{"compound": "wurtzite AlN", "space_group": "P63mc", "system": "C on N's site next to Si on Al's site, in its lowest form at each charge", "method": "hybrid DFT (HSE06)", "remark": "not checked against measurements", "Ω_rel for q = +1 with EF at the valence-band maximum [Å³]": 0.5, "V_rel (q = +1, EF = CBM) [Å³]": 7.5, "strain derivative of the defect formation energy, dE_f/dε, for biaxial tension in the (001) plane, q = +1, EF at the VBM [meV/%]": 42, "minimum ∂E_form/∂ε over orientations, uniaxial tension along [100] with lateral relaxation, charge state +1, Fermi level at Ev [meV/%]": 13, "formation energy change per unit tensile strain under [100] uniaxial stress, highest value over orientations, q = +1, EF at the valence band maximum [meV/%]": 19}
{"compound": "adlayer of atomic Mo on Mo/Si-terminated tetragonal MoSi2(110)", "system": "1.25 nm² of surface per periodic cell", "method": "r²SCAN+rVV10//rev-vdW-DF2", "remark": "not checked against measurements", "E_f per adsorbate at 0.8 nm⁻² (average, referenced to bulk Mo) [eV]": 2.04, "E_f per adsorbate at 16.8 nm⁻² (average, referenced to bulk Mo) [eV]": 0.73}
{"compound": "fluorinated bixbyite In2O3(111), with 3.4 F per nm²", "system": "reaction InCl2* + F* → In vacancy + InFCl2(g) at a top In atom (originally bonded to 3 O and 3 F), 1.78 nm² cell", "method": "RPBE//r²SCAN+rVV10", "remark": "not checked against measurements; a state may be metastable", "energy required for desorption of the etch product [eV]": 3.02}
{"compound": "Si(100)-(2×1), with one Cl on each dimer atom", "system": "one impact of a neutral 15 eV Ar atom, incident along the normal, aimed at a point 0.1 Å from the middle of the widest gap between the top atoms, on a line that passes 1.90 Å from Si 1.2 Å below the top and 0.15 Å from Si 2.5 Å below the top, slab at 0 K, depths below the host's highest atom, negative above it", "method": "r²SCAN molecular dynamics", "remark": "the total energy wasn't well conserved; one trajectory, not a mean", "instantaneous projectile kinetic energy (t = 48.4 fs) [eV]": 13.61, "instantaneous projectile kinetic energy (t = 56.6 fs) [eV]": 11.52, "instantaneous projectile kinetic energy (t = 71.4 fs) [eV]": 3.28, "instantaneous projectile kinetic energy (t = 146.4 fs) [eV]": 0.08, "instantaneous projectile kinetic energy (t = 314.4 fs) [eV]": 0.19, "instantaneous projectile kinetic energy (t = 434.4 fs) [eV]": 1.24}
{"compound": "tetragonal (P42/nmc) Hf0.5Zr0.5O2 with Sr on 3.12% of the cation sites and compensating vacancies on 1.56% of the O sites", "system": "clamped to the polar phase's (111) plane at +2% biaxial strain, in its own lowest orientation, one quasi-random Zr16Hf15SrO63 cell", "method": "r²SCAN+rVV10", "remark": "not checked against measurements; the tetragonal cell is distorted, and is tetragonal only on average", "shortest edge length of the pseudo-cubic unit cell [Å]": 5.105, "intermediate edge length of the pseudocubic cell [Å]": 5.114, "long-axis lattice parameter of the pseudocubic cell [Å]": 5.229}
{"compound": "amorphous In-Ga-Zn oxide (In:Ga:Zn = 2:1:1)", "system": "O atom (bonded to 4 In; to 3 In without the defect; 3.53 Å from the defect) at interstitial H (charge -1; as a hydroxyl; nearest metals In at 2.8 Å, In at 2.8 Å, In at 2.9 Å, In at 3.0 Å and In at 3.1 Å)", "method": "DFT (r2SCAN)", "remark": "not checked against measurements; a learned potential made the glass; it may ionize in a larger cell; metals trap two of the electrons, and in HSE06 such forms are almost never as stable as charge +1; includes a lasting rearrangement of the glass; without the cell's charged background, about 0.2 eV higher per unit of positive charge; with the core hole its sign may differ", "O 1s BE shift (initial state only) vs. mean O BE of the defect-free film [eV]": -0.16, "initial-state oxygen 1s core-electron binding energy minus that of the same atom without the defect [eV]": 0.34}
{"compound": "oxygen atom at a regular site near the amorphous SiO2/amorphous InGaZnO4 interface, structural model 2", "system": "6.4 Å into the amorphous InGaZnO4 from interface 2, total charge +1, reaction: O-H → H on another O, sought towards the channel's middle", "method": "HISS", "remark": "one path at one site in one model; may include a change elsewhere in the stack; not checked against measurements", "forward reaction barrier [eV]": 0.21}
{"compound": "complex of H with a Ge dangling bond (three Ge neighbors) in the vicinity of the Ge(001)/HfO2 interface", "system": "0.4 Å below the upper HfO2/Ge(001) interface (interface 1), in the Ge", "method": "DFT (r2SCAN)", "remark": "one site in one model; shallow levels aren't counted; a lower structure may be missing", "charge state stable for all Fermi levels in the Ge band gap [e]": 0.00}